Computed values

compound  system  functional  result
one Ag-for-Si substitution 6.1 Å deep in CoSi₂(111) with Si termination  -  rev-vdW-DF2  height of the silver atom over the uppermost atoms of the pristine surface -6.03 Å; distance of Ag from the ideal lattice position 0.07 Å; r(Ag–nearest Co) 2.42 Å; r(Ag–nearest Si) 2.71 Å; Bader effective charge of Ag -0.16 e; maximum host-atom displacement 0.19 Å
single Ag_Mo defect on a site 0.7 Å under the stepped (321) surface of Mo  -  rev-vdW-DF2  height of the silver atom over the uppermost atoms of the pristine surface -0.30 Å; distance of Ag from the ideal lattice position 0.46 Å; r(Ag–nearest Mo) 2.81 Å; Bader effective charge of Ag -0.45 e; maximum host-atom displacement 0.16 Å
single Ag_Si defect 4.4 Å beneath the Si-terminated t-WSi₂(112) surface  -  rev-vdW-DF2  height of the silver atom over the uppermost atoms of the pristine surface -4.35 Å; distance of Ag from the ideal lattice position 0.08 Å; r(Ag–nearest Si) 2.59 Å; r(Ag–nearest W) 2.70 Å; Bader effective charge of Ag -0.41 e; maximum host-atom displacement 0.32 Å
substitutional Ag at the Sc site 2.6 Å below the Al/Sc-terminated Al₃Sc(111) surface  -  rev-vdW-DF2  height of the silver atom over the uppermost atoms of the pristine surface -2.30 Å; distance of Ag from the ideal lattice position 0.29 Å; r(Ag–nearest Al) 2.84 Å; Bader effective charge of Ag -0.81 e; maximum host-atom displacement 0.08 Å
Ag_Mo defect 5.0 Å beneath the Si-terminated surface of tetragonal MoSi₂(112)  -  rev-vdW-DF2  height of the silver atom over the uppermost atoms of the pristine surface -5.00 Å; distance of Ag from the ideal lattice position 0.04 Å; r(Ag–nearest Si) 2.65 Å; r(Ag–nearest Mo) 3.20 Å; Bader effective charge of Ag -0.34 e; maximum host-atom displacement 0.23 Å
Ag in place of one Rh atom 3.3 Å below the Si-terminated MnP-type RhSi(011) surface  axes b < a < c  rev-vdW-DF2  height of the silver atom over the uppermost atoms of the pristine surface -3.21 Å; distance of Ag from the ideal lattice position 0.11 Å; r(Ag–nearest Si) 2.53 Å; r(Ag–nearest Rh) 2.81 Å; Bader effective charge of Ag -0.25 e; maximum host-atom displacement 0.23 Å
substitutional Ag at the Rh site 2.3 Å below the Al/Rh-terminated RhAl(110) surface  -  rev-vdW-DF2  height of the silver atom over the uppermost atoms of the pristine surface -2.17 Å; distance of Ag from the ideal lattice position 0.08 Å; r(Ag–nearest Al) 2.65 Å; r(Ag–nearest Rh) 2.89 Å; Bader effective charge of Ag -0.84 e; maximum host-atom displacement 0.22 Å
Ag substituting for one Cu atom at a depth of 3.6 Å in Cu(100)  -  rev-vdW-DF2  height of the silver atom over the uppermost atoms of the pristine surface -3.51 Å; distance of Ag from the ideal lattice position 0.04 Å; r(Ag–nearest Cu) 2.59 Å; Bader effective charge of Ag -0.18 e; maximum host-atom displacement 0.11 Å